DFT results

crystal & space group & system & method & remark & result \\
\hline
aqueous-phase scission of the silicon–germanium bond in Si(OH)2F-GeH3 (a molecular model for SiGe) by the OH⁻ ion & - & associative attack at 1 molar etchant, with 3 more water molecules included explicitly & B3LYP-D4/C-PCM & this method missed its lab check; ωB97M-V's barriers for Ge and SiGe are far above those from measured etch rates & Gibbs energy change at 25 °C on going from the structure at the foot of the ωB97M-V barrier to the one at its top 56.2 kJ/mol \\
bond cleavage in CH3CH2OH* yielding CH3CHOH* and H* on the (110) facet of Mo after preadsorption of 2.3 C5H4Et per nm² & - & supercell area of 1.75 nm² & harmonic transition-state theory on rev-vdW-DF2 & this method missed its lab check on clean surfaces' barriers & 200 °C forward rate constant, log10(k/s⁻¹) 3.5; 300 °C forward rate constant, log10(k/s⁻¹) 4.9; 400 °C forward rate constant, log10(k/s⁻¹) 5.8; log10(k_rev/s⁻¹) at 300 °C, per site at unit coverages 0.3; decadic logarithm of the reactive sticking coefficient at 300 °C in the absence of blocking by the layer -7.2 \\
SiO2(101) surface (α-cristobalite) bearing 4.9 OH/nm² as single silanols & - & reaction O-InMe2* → O-In(CH2)* + CH4 (hydrogen transfer between ligands; following O-H* + InMe3 → O-InMe2* + CH4; the grafted In is bonded to one O and one OH of the surface), 1.63 nm² supercell & r²SCAN+rVV10 & other bonds change too & zero-point energy correction to the reaction energy to the separated products 0.01 eV \\
clean m-HfO2(001) & - & intact adsorbed XeF2, adsorption density 0.95 nm⁻² & r²SCAN on r²SCAN+rVV10 geometries & the surface is metastable, as it has a lower form; at best metastable, as a reacted form is lower & adsorbate-induced vacuum level shift relative to the adsorbate-free surface -0.45 eV \\
amorphous In-Ga-Zn-O (In:Ga:Zn = 3:2:1) & - & O atom (bonded to 2 In and 2 Ga; 3.59 Å from the defect) at interstitial H (charge +1; as a hydroxyl; nearest metals Ga at 2.5 Å, In at 2.7 Å, Zn at 2.8 Å, Ga at 3.1 Å and In at 3.1 Å) & DFT (r2SCAN) & such values missed their lab check; a learned potential made the glass; includes a lasting rearrangement of the glass & ¹⁷O quadrupole coupling C_Q (eQV_zz/h) 3.46 MHz; electric field gradient asymmetry parameter 0.16 \\
SiH3(NMe2) adsorbed on amorphous Ta2O5 with 4.7 OH per nm² & - & 0.79 intact molecules per nm² & r²SCAN+rVV10 & not checked against measurements; one small patch, and a learned potential made the glass; the surface is metastable, as it has a lower form & adsorption energy, defined as E(adsorbate/surface) − E(surface) − E(free adsorbate) -1.29 eV \\
an O vacancy with added H near the interface of amorphous Hf0.5Zr0.5O2 on amorphous SiO2 & - & 1.2 Å into the amorphous Hf0.5Zr0.5O2 from interface 1 & hybrid DFT (HSE06) & one site in one model; the passivant doesn't stay bonded at the defect & net spin polarization N↑ − N↓ in charge state +2 1 μB; d_min of the H atom (bond to O, q = +2) 0.967 Å; IAO partial charge on H (charge state +2) 0.39 e; highest Hirshfeld atomic spin density, on Hf, q = +2 0.36 μB \\
cleavage of the Si–N bond in the silicon nitride model cluster Si(NHSiH3)(OH)2-NHSiH3 by aqueous HF2⁻ in the presence of NH4⁺ & - & 3 more waters included explicitly, 1 mol dm⁻³ etchant with its components already associated, proceeds associatively & ωB97M-V/C-PCM//B3LYP-D4 & this method missed its lab check; the change with temperature is unreliable; ωB97M-V's Si-N barriers are far below those from measured etch rates & log10 k (Eyring, per bond, k in s⁻¹, 80 °C, 1 M preassociated etchant) 2.6 \\
clean (0001) surface of ruthenium & - & one impact of a neutral 15 eV Ar atom, θ = 0° from the surface normal, impact parameter b = 0.77 Å (Ru, top layer) and 1.30 Å (Ru, depth 2.0 Å), T_slab = 0 K, depth = 0 at the topmost host atom, negative above & r²SCAN molecular dynamics & one trajectory, not a mean & potential energy change ΔV at 64.8 fs along the trajectory 5.55 eV; potential energy change ΔV at 76.3 fs along the trajectory 4.49 eV; potential energy change ΔV at 87.5 fs along the trajectory 5.09 eV; potential energy change ΔV at 109.7 fs along the trajectory 5.49 eV; potential energy change ΔV at 120.8 fs along the trajectory 5.37 eV; potential energy change ΔV at 162.4 fs along the trajectory 3.27 eV \\
amorphous In-Ga-Zn-O (In:Ga:Zn = 1:3:6) & - & O atom (neighbours Ga at 1.82 Å (which has 4 O), Zn at 1.98 Å (4 O), In at 2.06 Å (4 O)), undefected host, quenched structure no. 7, broadening width 1 eV, energies corrected to reproduce the experimental peak in ZnO & r²SCAN with a full core hole & not checked against measurements; a learned potential made the glass & O K-edge absorption cross section at the 1st of 2 peaks 0.88 Mb; O K-edge absorption cross section at the 2nd of 2 peaks 1.21 Mb \\
pristine anatase TiO2(101) & - & surface Ti atom (bonded to 5 O, and to F of the adsorbate; 0.6 Å below the adsorbate-free surface's top heavy atom) beside reacted SiF4 (split into F3Si (on O and Ti) and F (on Ti)), adsorption density 0.86 nm⁻² & r²SCAN+rVV10 & other products may be lower & length of the shortest titanium–oxygen bond 1.91 Å; Ti-O bond length (max) 2.13 Å; Ti–F(ads) bond length 1.78 Å \\
bare β-Si3N4(0001) & - & surface N atom (bonded to 2 Si, and to Hf of the adsorbate; 0.2 Å below the adsorbate-free surface's top heavy atom; one of 3 alike) beside intact adsorbed Hf(NEtMe)4, coverage 0.67 per nm² & r²SCAN+rVV10 & the surface is metastable, as it has a lower form; partly dissociated, with a bond stretched by over 18% & length of the shortest nitrogen–silicon bond 1.68 Å; N-Si bond length (max) 1.74 Å; N–Hf(ads) bond length 2.36 Å \\
Mn at the (221)[1-10] Σ9 STGB of fcc Rh & - & substitutional at Rh site, 1.15 solute atoms/nm² & DFT-PBEsol & - & Mn impurity moment 3.01 μB \\
the gas-phase ion-pair formation e⁻ + S(NEt2)2 → S(NEt2)⁻ + NEt2⁺ (rearranged) + e⁻ & - & - & ωB97M-V//ωB97X-D3(BJ) & not checked against measurements & thermochemical threshold at 0 K 5.85 eV \\
interstitial Ir in amorphous Sc2O3 & - & in charge state +1, mean value across supercells & PBEsol on r²SCAN geometries & not checked against measurements; a learned potential made the glass; a saddle is unconfirmed; a lower path may be missing & migration barrier over 10 Å from the lowest-energy site 3.41 eV \\
monoclinic zirconium dioxide & P21/c & Ti_Zr-F_O complex, charge -1, spin 1, on the O site with 3 Zr at a mean 2.09 Å, about C1 symmetry, nucleus: Ti with 6 O at 2.14 to 2.29 Å and 1 F at 2.20 Å, part of the defect and with the most spin & r²SCAN on HSE06 geometries & transition-metal guests' couplings missed their lab check; much of the isotropic part may be the PAW potential's error; the orbital term is left out, and may be large; in a test radical the isotropic part was over 25% off the all-electron value & ⁴⁷Ti isotropic hyperfine coupling constant 19.5 MHz \\
the reaction H2O* → OH* + H* on Ir(111) precovered with 3.1 acac per nm² & - & 1.61 nm² cell, acac: acetylacetonate & harmonic transition-state theory on rev-vdW-DF2 & this method missed its lab check on clean surfaces' barriers; the layer has a lower arrangement that the search missed; the barrier may be too high, as the path starts above the reactants' lowest state; counts from the reactant's rearranged layer; the top may be too high, as its layer is in a higher form than the reactant's; the search may have missed a lower arrangement of the layer; any barrier to entering the layer is left out & decadic logarithm of the reactive sticking coefficient at 300 °C in the absence of blocking by the layer -3.0 \\
a bilayer of MoSSe (S-Mo-Se from the bottom) on MoSSe (Se-Mo-S from the bottom) in AbA BcB stacking & - & at -2% biaxial strain, sites lettered from the bottom, anions in capitals & optB86b-vdW & not checked against measurements & valence-band maximum (VBM) vs. vacuum above the slab -4.966 eV; CB edge position vs. top vacuum level -3.932 eV \\
GaAlSb2 & P-4m2 & interstitial F, an ordered alloy, with the pure elements as reservoirs & r²SCAN+rVV10 with HSE06 band edges & a lower state may be missing; not checked against measurements & defect formation energy at mid-gap -3.32 eV; stable charge state q at midgap EF -1 e \\
ferroelectric Pca2_1 Hf0.5Zr0.5O2(001) film sandwiched between N-terminated HfN(111) electrodes under short-circuit conditions & - & thickness: 8 cation planes, alloy: ordered, electrodes: HfN (B1) strained to the film, model: abrupt single-domain, P reference: cubic fluorite & r²SCAN+rVV10 & not checked against measurements; the electrode is strained by up to 5.3%; an electrode reconstructed; sensitive to spin & displacement field D in the middle of the film 46.7 μC/cm² \\
the reaction Al(CH3CH(CH2)CH3)2(EtCp)* → Al(CH3CH(CH2)CH3)2* + (EtCp)* on Al-terminated RuAl(100) & - & - & harmonic transition-state theory on rev-vdW-DF2 & this method missed its lab check on barriers; an adsorbate's ring lies on the surface, and has nearly left its metal; no saddle, and the path may rise further & 200 °C forward rate constant, log10(k/s⁻¹) 11.5; 300 °C forward rate constant, log10(k/s⁻¹) 11.6; 400 °C forward rate constant, log10(k/s⁻¹) 11.7 \\
gas-phase ligand exchange via proton transfer AlH(CH3)2 + (CH3)3CNH2 → Al((CH3)3CNH)(CH3)2 + H2 & - & - & ωB97X-D3(BJ) & - & length of the newly formed Al–N bond in the first product 1.78 Å; Mayer bond order of the new Al-N bond in the first product 1.21; Hirshfeld atomic charge of aluminum in product 1 0.56 e; length of the new H-H bond in the second product 0.76 Å; Mayer bond order of the new H-H bond in the second product 1.00 \\
the reaction Si2H6* → 2 SiH3* on Si-terminated CoSi2(111) precovered with 3.4 (EtCp) per nm² & - & 1.49 nm² cell & harmonic transition-state theory on rev-vdW-DF2 & this method missed its lab check on clean surfaces' barriers; the layer has a lower arrangement that the search missed; DFT didn't follow the whole path & 200 °C forward rate constant, log10(k/s⁻¹) -11.7; 300 °C forward rate constant, log10(k/s⁻¹) -7.9; 400 °C forward rate constant, log10(k/s⁻¹) -5.2; decadic logarithm of the reactive sticking coefficient at 300 °C in the absence of blocking by the layer -20.1 \\
N on Ge's site near the interface of pseudomorphic Si0.5Ge0.5 on Si(001) & - & 3.1 Å into the Si0.5Ge0.5 from interface 1 & DFT (r2SCAN) & one site in one model; one charge is only metastable; the same calculation in HSE06 missed its lab check & thermodynamic charge transition level ε(+1/0) referenced to the Si0.5Ge0.5 valence band maximum -0.23 eV \\
O-vacancy center near the interface of a nitrided SiO2 gate dielectric on polar-oriented 4H-SiC & - & 5.6 Å into the amorphous SiO2 from interface 1, the Si face, (0001), of 4H-SiC against nitrided SiO2, total charge 0, reaction: Si-Si + H2O → Si-OH + H-Si & DFT (r2SCAN) & one path at one site in one model; may include a change elsewhere in the stack; only H's modes are counted, with one too many at the saddle; not checked against measurements & ΔZPE of the forward barrier for H -0.036 eV; ZPE correction to Ea,fwd with D in place of H -0.025 eV; zero-point vibrational energy correction to the reverse activation barrier, ordinary hydrogen (¹H) 0.041 eV; ZPVE correction to the reverse reaction barrier with D 0.029 eV; ZPE(final state) − ZPE(initial state), H isotope -0.077 eV; ΔZPE of reaction for D -0.055 eV \\
amorphous In-Ga-Zn oxide (In:Ga:Zn = 10:1:1) & - & O atom (bonded to 3 In and 1 Zn at 2.02 to 2.30 Å), defect-free, quenched sample 6 & LAK on r²SCAN geometries & such values missed their lab check; a learned potential made the glass & ¹⁷O quadrupole coupling C_Q (eQV_zz/h) 2.53 MHz \\
Pd in place of one Nb atom 4.1 Å below the Si-terminated NbSi2(10-12) surface & - & - & rev-vdW-DF2 & - & Pd height above the topmost atoms of the clean surface -4.19 Å; off-center displacement of Pd 0.08 Å; minimum Pd–Si interatomic distance 2.63 Å; QTAIM charge of Pd -0.56 e; max. host atom displacement 0.18 Å \\
pristine AlN(10-10) & - & etch step (*F)(*NH)AlF2 → the surface without it + AlF3(g) (AlF3 leaving; once the site has reacted with 3 HF), cell area 0.93 nm² & r²SCAN+rVV10 & not checked against measurements; the initial surface has a lower form & reaction energy ΔE with the products at infinite separation 2.93 eV \\
hydroxylated alpha-Al2O3 (0001) surface with 15.3 bridging OH groups per square nanometre & - & reaction (O)2AlEt* + H2O → (O)2Al(OH)* + C2H6 (co-reactant's ligand exchange; following O-H* + AlEt3 → O-AlEt2* + C2H6 and then O-H* + O-AlEt2* → (O)2AlEt* + C2H6; the grafted Al is bonded to two O and one OH of the surface), 1.37 nm² supercell & RPBE//r²SCAN+rVV10 & not checked against measurements & adsorption energy before reaction (negative if bound) -0.26 eV; reaction energy with both reactants and products at infinite separation -1.63 eV; energy change from separated reactants to products still adsorbed on the surface -1.48 eV; energy of desorption of the gaseous product -0.15 eV \\
copper dialuminide (CuAl2) & I4/mcm & vacancy-assisted antimony migration, substitutional on the Al site, paired with an Al vacancy, chemical potentials limited by the elemental phases or spontaneous vacancy formation, competing compounds neglected & DFT (r2SCAN) & this method missed its lab check; an upper bound; diffusion in real samples may be far faster & Ea for diffusion, equilibrium cv, Cu-rich 1.55 eV; Ea for diffusion, equilibrium cv, Al-rich 1.79 eV \\
interstitial H near the Al2O3/InP(001) interface, the InP being In-terminated & - & 0.3 Å into the InP from interface 2, the lower cation-terminated (001) face of InP against Al2O3, bonded to 1 O at charge +1, bonded to 1 O at charge -1 & DFT (r2SCAN) & one site in one model; shallow levels aren't counted; includes a wider rearrangement of the stack & charge state stable throughout the band gap of InP 1 e \\
wurtzite GaN & P63mc & Mn on Ga's site next to P on N's site, charge 0, spin 2, about C3v symmetry, nucleus: N with 3 Ga at 1.92 to 1.94 Å and 1 Mn at 1.99 Å, 1.99 Å from the atom with the most spin, mean of 3 alike & hybrid DFT (HSE06) & - & principal component of A(¹⁴N) with the smallest absolute value -0.43 MHz; intermediate-magnitude principal value of the ¹⁴N hyperfine tensor 0.59 MHz; principal ¹⁴N hyperfine coupling constant of largest magnitude 1.09 MHz; core-polarization contribution to the ¹⁴N isotropic hyperfine coupling constant -0.19 MHz \\